compound	system	theory	remark	Zn 2p3/2 binding energy (referenced to the vacuum level of the adsorbate-free surface, calibrated to one measured line) [eV]
amorphous InGaZnO₄ bearing 6.9 OH groups per square nanometer	surface Zn atom (bonded to 4 O; 2.5 Å below the adsorbate-free surface's top heavy atom) beside the adsorbed product of the step O-H* + AlMe3 → O-AlMe2* + CH4, coverage 0.86 per nm²	HSE06 ΔSCF on r2SCAN+rVV10 geometries	its lab check passed, but had no case like this; one small patch, and a learned potential made the glass; the surface is metastable, as it has a lower form; its calibration, in a metal, may not carry over; the product may have lower forms	1026.14